According to DFT-HSE06, ordered Mg₀.₇₅Zn₀.₂₅WO₄ [C2] has a mean interatomic distance between zinc and its 6 nearest neighbouring atoms of 2.119 Å and a mean interatomic distance between magnesium and its 6 nearest neighbouring atoms of 2.101 Å.
At the DFT-PBEsol level, MgZnGeO₄ [Imma] shows a mean interatomic distance between zinc and its 6 nearest neighbouring atoms of 2.092 Å.
According to DFT-r2SCAN, Ni₃AlZn₂Ga [C2/m] has a mean interatomic distance between zinc and its 6 nearest neighbouring atoms of 2.456 Å and a mean interatomic distance between aluminum and its 6 nearest neighbouring atoms of 2.453 Å.
At the DFT-r2SCAN level, Sc₃RuGa₂AlZn₂ [Amm2] shows a mean interatomic distance between zinc and its 6 nearest neighbouring atoms of 2.629 Å.
At the DFT-r2SCAN level, ordered Zn₀.₅Hg₀.₅Pb₄Se₄Te [Amm2] shows a mean interatomic distance between zinc and its 6 nearest neighbouring atoms of 2.934 Å.
At the DFT-r2SCAN level, CaZn3PS2Cl [Immm] shows a mean interatomic distance between zinc and its 6 nearest neighbouring atoms of 2.670 Å.
According to DFT-HSE06, MgZn2NiO4 [Cmmm] has a mean interatomic distance between zinc and its 6 nearest neighbouring atoms of 2.117 Å.